* a single Ni adatom on Ru(0001): r²SCAN+rVV10 nearest-neighbor Ru distance at the lowest-energy site 2.37 Å, adatom height at the lowest-energy site, relative to the outermost atom of the clean surface 1.72 Å, Bader charge at the most stable site 0.03 e, magnitude of the adatom's Hirshfeld magnetic moment (spin only) at the lowest-energy site 0.53 Bohr magnetons, ΔE(hcp − fcc) -0.218 eV